Hf₅SnN₈ [F4̄3m, #216] by r²SCAN => CBM effective mass 0.40 mₑ
NiSiP₂ [P4̄m2, #115], +1% biaxial strain in the (001) plane, other dimensions held by r²SCAN => average nearest-neighbor distance ⟨d_NN⟩ 2.218 Å, d_min(Ni–first shell) 2.204 Å, largest Ni–ligand distance in the first coordination shell 2.204 Å
dilithium selenide [Pn3̄m, #224] by GGA-PBEsol => hole effective mass m_h* harmonically averaged over directions 2.755 mₑ
Ge₆SnSSe₆ [R3m, #160] by GGA-PBEsol (remark: doubtful: the gap is so narrow that the bands may be crossed or inverted) => calculated band gap 0.11 eV
HfTaTeSSe₂ [Pm, #6], -1.2% biaxial strain in the (001) plane by HSE12 => density of states within about 0.4 eV of the Fermi energy 0.324 states/eV per atom
LaAsS4 [I41/a] by r²SCAN => CBM effective mass 0.58 mₑ
thallium(I) hexafluoroantimonate [R3̄, #148] by HSE (remark: doubtful: two programs disagree under PBEsol) => VRH Poisson's ratio 0.275
Nb₂TaW₆ [C2/m, #12] by WC (remark: doubtful: it includes the strain energy of another functional's geometry) => E_f -0.07 eV atom⁻¹